First-principles data

According to PBE, Hf$_2$Zr$_2$C$_3$N (R3m) (ε_[0001] = +1.5%, uniaxial) has a N(E) within ~0.2 eV of E$_F$ of 0.163 states/eV per atom, an E$_{strained}$ − E$_{unstrained}$ of 3.582 meV atom⁻¹ and a longitudinal stress in uniaxial tension (+) or compression (−) of 6.133 GPa. At the PBEsol level, FeCrSiGe (P2$_1$) (under biaxial strain of +0.5% in the (100) plane) shows an a of 4.568 Å, a lattice parameter b of 4.565 Å, a c of 4.610 Å, a D$_{calc}$ of 7.207 g/cm3, a mean NN distance of 2.316 Å and a smallest first-neighbour distance of silicon of 2.259 Å. According to PBEsol, delafossite PtCoO$_2$ has a N(E) within ~0.2 eV of E$_F$ of 0.200 states/eV per atom. At the PET-OMat-S (machine-learned potential) level, CuIr$_3$Ni$_2$ (P3m1) shows a Hill shear modulus of 102.1 GPa, a Young's modulus E in the Hill approximation of 268.7 GPa, an elastic constant C$_{11}$ of 432.0 GPa, an elastic constant C$_{12}$ of 175.1 GPa, an elastic constant C$_{13}$ of 153.0 GPa and an elastic constant C$_{33}$ of 370.4 GPa.